Simulation summary

With DFT (r2SCAN), we obtain for orthopyroxene MgGeO3 a one-dimensional rms displacement of Mg atoms at 298 K of 0.075 angstrom, a one-dimensional rms displacement of Ge atoms at 298 K of 0.063 angstrom and a one-dimensional rms displacement of O atoms at 298 K of 0.079 angstrom. With r2SCAN+U, we obtain for AlNiAgF6 in P-31c, trigonal a one-dimensional rms displacement of Ag atoms at 298 K of 0.122 angstrom, a one-dimensional rms displacement of Ni atoms at 298 K of 0.102 angstrom, a one-dimensional rms displacement of Al atoms at 298 K of 0.100 angstrom and a one-dimensional rms displacement of F atoms at 298 K of 0.124 angstrom. Calculations on Ba3Sc2H2O5 in I4/mmm with DFT (r2SCAN) yield a one-dimensional rms displacement of Ba atoms at 298 K of 0.087 angstrom, a one-dimensional rms displacement of Sc atoms at 298 K of 0.070 angstrom, a one-dimensional rms displacement of O atoms at 298 K of 0.096 angstrom and a one-dimensional rms displacement of H atoms at 298 K of 0.179 angstrom. Calculations on Dy2O3 in P-3m1 with DFT (r2SCAN) yield a one-dimensional rms displacement of Dy atoms at 298 K of 0.069 angstrom and a one-dimensional rms displacement of O atoms at 298 K of 0.085 angstrom.